DFT results

At the DFT-PBEsol level, Bi2Te3O10 in No. 15 (-0.75% (001) biaxial strain) shows an electron effective mass m* of 2.72 mₑ. At the hybrid DFT (HSE06) level, GaIn3N2Sb2 in No. 6 (+1.2% axial strain in the [001] direction) shows a theoretical E_gap of 0.0 eV. At the MACE-MPA-0 (machine-learned potential) level, CuAgSb2Se4 in No. 31 shows a mean atomic volume of 26 Å^3/atom. At the MACE-MPA-0 (machine-learned potential) level, Sc3Au4 intermetallic in No. 139 (same cell size and shape as Sc3Cu4) shows an incompressibility of 238 GPa. At the rVV10 level, Zr2S3Se in No. 8 shows a mean atomic volume of 20 Å^3/atom. At the r2SCAN+rVV10 level, GeSc2S2Te2 in Imm2 shows an E_form of -1.2 eV per atom. At the TASK level, the cesium yttrium mercury selenide CsYHgSe3 in No. 63 (-0.75% axial strain in the [010] direction) shows an electron effective mass m* of 0.39 mₑ. At the hybrid DFT (HSE06) level, the titanium cobalt platinum silicide Ti2CoPtSi2 in No. 160 shows a density of states within about 0.2 eV of the Fermi energy of 0.445 states/eV per atom. At the DFT-PBEsol level, WRh2Al in P4/mmm shows a density of states within about 0.2 eV of the Fermi energy of 0.315 states/eV per atom, an average Fermi velocity of 5.932 10⁵ m/s, a modulus of rigidity (Hill average) of 145.9 GPa, a Hill-averaged Young's modulus of 368.5 GPa, a c11 of 498.9 GPa and a c12 of 109.4 GPa. According to SOGGA, the gallium carbide Ga4C3 in No. 166 has a theoretical E_gap of 0.2 eV. At the PET-OMAD-S+D3(BJ) (machine-learned potential) level, InGa6P3As4 in No. 160 (remark: without LO-TO splitting) shows an ω_max(Γ) of 378 1/cm. According to DFT (r2SCAN), W4Cr9 in R-3m (-2.4% biaxial strain in the (0001) plane) has a mean atomic volume of 12 Å^3/atom.